Simulation summary

Nb1 S4 Se4 W3 (space group Pm, no. 6), +1.5% [010] uniaxial strain; PBE+D3(BJ); density of states within about 0.4 eV of the Fermi level 0.249 states/eV per atom; energy relative to the unstrained cell 2.446 meV/atom; uniaxial stress, positive in tension 2.791 GPa
Mo1 S8 Sn1 W2 (space group P-6m2, no. 187); LDA; density of states within about 0.4 eV of the Fermi level 0.094 states/eV per atom
Ge1 S8 Si1 Ti1 Zr1 (space group I-4m2, no. 119), at p = 10 GPa; PW91 (remark: doubtful); density of states within about 0.4 eV of the Fermi level 0.367 states/eV per atom
WMoSe2Te2 (space group Pm), -2% uniaxial strain along [100]; TPSS; density of states within about 0.4 eV of the Fermi level 0.284 states/eV per atom
Ge1 Ni1 Pt1 (space group Pmn21, no. 31); r²SCAN; density of states within about 0.4 eV of the Fermi level 0.240 states/eV per atom
Ni1 Pt1 Si2 Ti2 (space group Pmn21, no. 31), +0.75% (010) biaxial strain; GGA-PBEsol; density of states within about 0.4 eV of the Fermi level 0.487 states/eV per atom; energy relative to the unstrained cell 1.669 meV/atom; mean in-plane stress, positive in tension 2.691 GPa
Sb1 Se4 V1 (space group P63/mmc, no. 194), -2.4% (0001) biaxial strain; PBE+D3(BJ); density of states within about 0.4 eV of the Fermi level 0.610 states/eV per atom; spin polarisation near the Fermi level 25.08 %; largest spin moment on one atom 0.956 μB; energy relative to the unstrained cell 7.230 meV/atom; mean in-plane stress, positive in tension -1.867 GPa
NiSbS (space group P213), +2.4% biaxial strain in the (001) plane; r²SCAN; density of states within about 0.4 eV of the Fermi level 0.429 states/eV per atom
As2 Zr1 (space group Pnma, no. 62), shear strain of +4.5% between the [100] and [010] directions; r²SCAN; density of states within about 0.4 eV of the Fermi level 0.171 states/eV per atom; energy relative to the unstrained cell 12.79 meV/atom; shear stress 4.600 GPa
delta3-MoN, under a pressure of 10 GPa, starting symmetry P63mc; GGA-PBE; density of states within about 0.4 eV of the Fermi level 0.403 states/eV per atom; enthalpy relative to the NiAs type structure -10.29 meV/atom
As2 Ga1 N3 (space group Pm, no. 6); r²SCAN; density of states within about 0.4 eV of the Fermi level 0.103 states/eV per atom
AuCuSn2 (space group R-3); SCAN; density of states within about 0.4 eV of the Fermi level 0.300 states/eV per atom